When Pb4Sn2STe5 (#156) is calculated with DFT (PBEsol) (remark: doubtful: the gap is so narrow that the bands may be inverted), the harmonic mean of the directional hole effective masses is 0.075 m_0.